DFT (PBEsol) gives Nb₅Ga₃(321) in I4/mcm a surface energy of 2.43 J/m².